Calculated properties

r2SCAN predicts that TmRuB2 (space group Pnma) has a lowest plasmon of 19.48 eV and a width of hyperbolic range of 0.00 eV.
r2SCAN gives Hf$_{6}$Pd$_{7}$Al$_{16}$ (space group Fm$\bar{3}$m) a lowest plasmon of 17.35 eV.
r2SCAN predicts that Ta2MoRh (space group Fm-3m) has a lowest plasmon of 11.31 eV.
r2SCAN predicts that Ti$_{8}$C$_{4}$N (space group R$\bar{3}$m) has a lowest plasmon of 17.14 eV and a width of hyperbolic range of 0.00 eV.